Simulation summary

compound  space group  functional  remark  result
pyrochlore Bi2Ru2O7(111) with a body-centered cubic K(111) overlayer  -  r²SCAN+rVV10  -  work of separation 1.88 J/m²; shortest distance across 2.50 Å; contact potential -2.44 eV
P42/mnm SnO2(100) on Cc BiScO3(010), fit 2  -  r²SCAN+rVV10 with HSE06 band edges  -  valence offset (film less substrate) -0.758 eV; conduction offset (film less substrate) -1.49 eV
NaLiSrSiO4  I-4  r2SCAN  -  formation energy -2.8 eV per atom
cubic CaO(100) with a hexagonal PtSn(10-10) overlayer  -  r²SCAN+rVV10  this method failed a lab check: work of separation  work of separation 0.740 J/m²
Fm-3m MgS(100) on I41/a SrWO4(112), fit 2  -  r²SCAN+rVV10 with HSE06 band edges  -  valence offset (film less substrate) 2.80 eV; conduction offset (film less substrate) 0.687 eV
TiN(001) on a CaWO4(001) substrate  -  r²SCAN+rVV10  -  spacing 2.09 Å
Ia-3 Dy2O3(110) on P-43m Cu3NbS4(110)  -  r²SCAN+rVV10  -  work of separation 1.30 J/m²; shortest distance across 1.84 Å; interface dipole -2.76 eV
Be2HfF8  P4/nnc  HSE06  -  computed least direct gap 9.10 eV
tetragonal ZnF2(110)/cubic MgSe2(110) interface, lattice match 4  -  r²SCAN+rVV10 with HSE06 band edges  -  valence offset (film less substrate) -3.43 eV; conduction offset (film less substrate) 0.0567 eV
zircon-type YVO4(100) with a hexagonal Dy(0001) overlayer  -  r²SCAN+rVV10  this method failed a lab check: work of separation  work of separation 2.37 J/m²
cubic TiN(100)/cubic BAs(100) contact  -  r²SCAN+rVV10 with HSE06 band edges  this method failed a lab check: a barrier's change between two metals on one substrate  electron barrier 1.56 eV; hole barrier 0.195 eV
Cu3Au-type NbIr3(100) with a tetragonal Zr3Ge(100) overlayer  -  r²SCAN+rVV10  -  work of separation 5.14 J/m²; shortest distance across 2.46 Å; contact potential -1.43 eV
La on amorphous SiO2  -  r²SCAN with HSE06 band edges  a learned potential made the glass; doubtful  hole barrier 6.01 eV
Na(110) on a Sn-terminated Zr2SnC(0001) substrate  -  r²SCAN+rVV10  -  work of separation 1.65 J/m²; work of adhesion (at most twice the metal's surface energy) 0.526 J/m²; contact angle 0 degrees; spacing 2.53 Å
rhombohedral Al2O3(01-12)/monoclinic ZnSiO3(100) interface, lattice match 2  -  r²SCAN+rVV10 with HSE06 band edges  -  valence offset (film less substrate) -0.120 eV; conduction offset (film less substrate) 2.53 eV
I4/mmm Hf3Te2(001) on Cmcm Fe3Al2Si4(010)  -  r²SCAN+rVV10  -  work of separation 0.670 J/m²; shortest distance across 2.72 Å; contact potential 0.118 eV
P63mc PbI2(0001) [4H polytype] on Pnma YCuS2(001)  -  r²SCAN+rVV10  -  work of separation 0.178 J/m²; shortest distance across 2.85 Å; interface dipole -0.419 eV
monoclinic Ba2TiO4(001)/tetragonal PtS(110) interface  -  r²SCAN+rVV10 with HSE06 band edges  -  valence offset (film less substrate) -1.84 eV; conduction offset (film less substrate) 2.35 eV
SrAg2F8  I422  G0W0@r²SCAN (with r²SCAN's spin-orbit coupling added)  -  computed least direct gap by G0W0 with spin-orbit coupling 5.60 eV; computed excess of the least direct gap over the band gap by G0W0 with spin-orbit coupling 0.15 eV
rhombohedral CdCN2(01-12) with a t-ZrO2(001) overlayer, lattice match 2  -  r²SCAN+rVV10  -  work of separation 0.970 J/m²; shortest distance across 2.19 Å; interface dipole 1.09 eV
Al13Ti3O21  P-3  r2SCAN  -  bulk modulus 237 GPa
Fm-3m LiBr(110) on Pnna SnWO4(010)  -  r²SCAN+rVV10  -  work of separation 0.254 J/m²; shortest distance across 2.95 Å; interface dipole 0.359 eV
cubic C(110) with an α-Ga(111) overlayer, lattice match 4  -  r²SCAN+rVV10  -  shortest distance across 2.02 Å
cubic SrO(100)/tetragonal Ca3BN3(110) interface  -  r²SCAN+rVV10 with HSE06 band edges  -  valence offset (film less substrate) -2.84 eV; conduction offset (film less substrate) 0.640 eV
K0.5Ag0.5NbO3/CaHf0.5Sn0.5O3 interface (substrate: NdScO3(001))  -  a dielectric-dependent hybrid + spin-orbit coupling  -  hole barrier from the first layer into the second 1.00 eV; computed first layer's gap 2.70 eV; computed second layer's gap 6.69 eV
a-AlO1.09N0.27/GaN gate stack  -  r2SCAN  a learned potential made the glass  insulator density 2.88 g/cm³; insulator's optical permittivity 2.95
vertical MoSeTe/WSe2 heterostructure of monolayers  -  r²SCAN+rVV10 with HSE06 band edges  -  electron barrier from the lower sheet into the upper 0.0833 eV
cubic ZnS(110)/tetragonal CuAlS2(110) interface, lattice match 3  -  r²SCAN+rVV10 with HSE06 band edges  -  valence offset (film less substrate) -0.724 eV; conduction offset (film less substrate) -0.456 eV
α-Li2O(111)/cubic CdTe(111)B interface  -  r²SCAN+rVV10 with HSE06 band edges  -  valence offset (film less substrate) -0.261 eV; conduction offset (film less substrate) 5.11 eV
BiScHf2O8  P2  r2SCAN  -  formation energy -3.0 eV per atom
sulvanite-type Cu3TaTe4(100) with a face-centered cubic Al(100) overlayer  -  r²SCAN+rVV10  -  shortest distance across 2.44 Å; interface dipole 0.476 eV
B1 MgO(100)/orthorhombic SrZrO3(010) interface  -  r²SCAN+rVV10 with HSE06 band edges  -  valence offset (film less substrate) 0.232 eV; conduction offset (film less substrate) 1.62 eV